First-principles data

Sr4Li3AgAs4 (Imm2, #44) / DFT-PBEsol (remark: doubtful) / static dielectric constant: 24.7